## BaCu2S2 (space group I4/mmm), +1.8% shear strain between [001] and [100]
DFT (r2SCAN) results
remark: doubtful: the differences between the cells may be largely numerical noise or rounding
minimum optical phonon frequency ω_min at the Γ point (imaginary modes negative): 72.70 cm⁻¹

## layered CrLiO2, uniaxially strained by +1.6% along [0001]
WC results
remark: not the ground state; doubtful
hole effective mass m_h* harmonically averaged over directions: 3.676 m_e

## NbCrSrBaO6 (space group F-43m, #216), spin-polarized, FM
RPA@r2SCAN results
heat of formation: -3.01 eV/atom

## Cu2Pt9Cr (space group P4/mmm, #123)
HISS results
near-Fermi-level density of states (DOS, window half-width ≈ 0.4 eV): 0.519 states/eV per atom
spin polarisation of the electronic states near the Fermi level: 7.24 %
largest on-site spin moment: 3.250 μB